formula, symmetry, case, functional, remark, DOS near EF (about ±0.2 eV) [states/eV per atom], spin polarization around the Fermi energy [%], largest on-site spin moment [μB]
TiMnSb, Pnma, "(001) surface, 11.7 Å film", BLYP, doubtful, 0.957, -38.37, 3.843